W2Si (I4/mcm) by r²SCAN => atomic volume 14.4 Å³ per atom
tetragonal Tb5ZnS4 (I4/m) by r²SCAN => compression modulus 88 GPa